Simulation summary

Task: estimate the DFT-PBEsol result for ZrHfSiGe (Pmm2).
Answer: formation energy -0.6 eV per atom

Q: What does DFT-PBE give for InAlAsP (P3m1, no. 156) (remark: without LO-TO splitting)?
A: The highest zone-center phonon frequency is 396 cm⁻¹.

Task: estimate the optB88-vdW result for AgIn2Sn2 (I4/mmm, no. 139) (remark: without LO-TO splitting).
Answer: highest zone-center phonon frequency 110 cm⁻¹

Q: What does PET-OMAD-S (machine-learned potential) give for scheelite-type strontium tungsten oxide (-1.5% biaxial strain in the (001) plane)?
A: The volume is 14 Å³ per atom.

Task: estimate the rigid-ion Morse (force field) result for SnSi3O8 (C2, no. 5).
Answer: shear modulus (Hill average) 21.66 GPa and Young's modulus (Hill average) 37.70 GPa

Task: estimate the DFT (LDA) result for Si2CGe (P3m1) (-3.6% uniaxial strain along [0001]).
Answer: lowest optical phonon at the zone centre (negative if imaginary) 96.02 cm⁻¹

Task: estimate the DFT-PBEsol result for Sc2GaAlS6 (Cm, no. 8).
Answer: volume 20 Å³ per atom

Q: What does DFT-PBEsol give for Ir3Co3Al2 (P-6m2, no. 187)?
A: The net magnetic moment is 0.5 μB per atom.

Task: estimate the DFT-r2SCAN result for HfPd (Cmcm, no. 63) (on the lattice of HfAl).
Answer: lowest optical phonon at the zone centre (negative if imaginary) 82.88 cm⁻¹

Task: estimate the MACE-MPA-0 (machine-learned potential) result for Na2SbNbO6 (P4/mmm, no. 123).
Answer: elastic constant C44 78.34 GPa, Poisson's ratio (Hill average) 0.245, longitudinal speed of sound in a polycrystal 7.998 km/s, transverse speed of sound in a polycrystal 4.647 km/s and elastic Debye temperature 658.9 K

Q: What does DFT-PBEsol give for CsCl-type AlPd (-0.8% uniaxial strain along [110])?
A: The calculated band gap is 0.0 eV.

Q: What does DFT-r2SCAN give for VPtS4 (P2/m, no. 10) (remark: doubtful: it includes the strain energy of another functional's geometry)?
A: The formation energy is -0.7 eV per atom.